First-principles data

According to PET-OMat-S (machine-learned potential), triclinic InSn5O3F3Br3 (P1) (well-separated dopants) has an interaction energy of the pair (negative for attraction) of -0.076 eV.
At the HSE06 level, a (0001)-oriented surface of trigonal Fe7Co2 (P-3m1) (film thickness 7.3 Å) (remark: doubtful: it includes the strain energy of another functional's geometry) shows a surface energy of 2.65 J/m2.
At the GAM level, a sheet of VTaCSe2 shows a density of states within about 0.4 eV of the Fermi level of 0.297 states/eV per atom.
According to HSE06, Sb on the Pb site (site 2 of 2) in hexagonal lead(II) oxide (P63mc) (on 1 of 16 sublattice sites) has a calculated widest gap near the Fermi level of 1.916 eV and a calculated gap between filled and empty levels of 0.000 eV. In experiments on undoped PbO (litharge (α, tetragonal), P4/nmm), the band gap is 1.9 eV.
According to PBEsol, a (001)-oriented surface of orthorhombic ZrNiSi2 (Cmcm) (film thickness 9.6 Å) has a density of states within about 0.2 eV of the Fermi level of 0.445 states/eV per atom.
According to r2SCAN, a (10-11)-oriented surface of hexagonal HfCo6Si6 (P6/mmm) (film thickness 11.0 Å) has a work function of 5.04 eV.
At the PBEsol level, Pb substituting for Ga in Ti4GaGeN2 (P-6m2) (1 in 4) shows a density of states within about 0.4 eV of the Fermi level of 0.513 states/eV per atom.
At the HSE03 level, a neutral Au monovacancy in tetragonal BaMgAu2Ga (I-4m2) (supercell size: 25 atoms) shows a density of states within about 0.4 eV of the Fermi level of 0.478 states/eV per atom.
At the r2SCAN level, a (11-20)-oriented surface of trigonal VW3CN3 (P3m1) (film thickness 7.1 Å) shows a work function of 4.74 eV.
According to optB88-vdW, Zr on the Hf site in hexagonal Hf2Cr3Si (P63/mmc) (on 1 of 12 sublattice sites) has a density of states within about 0.4 eV of the Fermi level of 0.909 states/eV per atom.
According to HSE06, a (100)-oriented surface of tetragonal U2Ir2In (P4/mbm) (film thickness 7.6 Å) has a calculated band gap of 0.00 eV.
At the r2SCAN+SOC level, I on the Te site in rhombohedral ordered ScTe0.5Se0.5 (R3m) (7.69% I-doped) shows a density of states within about 0.4 eV of the Fermi level of 0.511 states/eV per atom.